orthorhombic RbAuSe [No. 63]
functional: r²SCAN+rVV10
crystal density: 6.40 g cm⁻³
formation energy with respect to competing phases: -43 meV atom⁻¹
cohesion energy: 3.26 eV/atom

Fe3Au2 [I4/mmm]
functional: r²SCAN
elastic shear modulus: 44 GPa
modulus of elasticity: 121 GPa

cubic calcium hexafluorosilicate (CaSiF₆) [No. 201]
functional: r²SCAN+U, scaled to measurement
Eem(Mn²⁺) from r²SCAN+U: 2.43 eV

tetragonal Mo₆₃Rh₉Al₈ [No. 123]
functional: r²SCAN
maximum local magnetic moment: 1.29 μ_B
abs((N_↑ − N_↓)/(N_↑ + N_↓)) at EF: 5 %

trigonal HfCu₂As₂ [No. 164]
functional: r²SCAN+rVV10
E_form: -0.5 eV/atom

cubic CaBi₂Mn₃O₁₁ [No. 201]
functional: SCAN
crystal density: 7.18 g cm⁻³
Fermi-level density of states: 0.51 per eV per atom

trigonal Y₂Pt₅Ga₄ [No. 164]
functional: MS2
crystal density: 11.90 g cm⁻³
Fermi-level density of states: 0.44 per eV per atom

monoclinic AgMg₂InS₄ [No. 8]
functional: r²SCAN
elastic shear modulus: 17 GPa
modulus of elasticity: 47 GPa

Ni6ZnGa5 [P-6m2]
functional: r²SCAN
crystal density: 7.65 g cm⁻³
formation energy with respect to competing phases: 31 meV atom⁻¹
cohesion energy: 3.98 eV/atom
Fermi-level density of states: 0.38 per eV per atom

rhombohedral InW₃Re₃S₈ [No. 146]
functional: HSE06
computed smallest direct gap: 1.59 eV

pyrochlore Y₂V₂O₇
functional: r²SCAN+U
E_form: -3.2 eV/atom

tetragonal ZnSiTeO₆ [No. 102]
functional: DD-r²SCANH with spin-orbit coupling
Eg^dir − Eg (DD-r2SCANH): 0.00 eV

(11-24)-oriented hexagonal MnPtGa surface [No. 194]
functional: r²SCAN
work function Φ: 4.4 eV

hexagonal Cu₂SiO₃ [No. 191]
functional: HSE06
net magnetic moment μ: 0.0 μB/atom

ThPd8 [I4/mmm]
functional: r²SCAN
elastic shear modulus: 42 GPa
modulus of elasticity: 116 GPa

orthorhombic K₃Na₂In₄I₉ [No. 71]
functional: r²SCAN+rVV10
elastic shear modulus: 8 GPa
modulus of elasticity: 20 GPa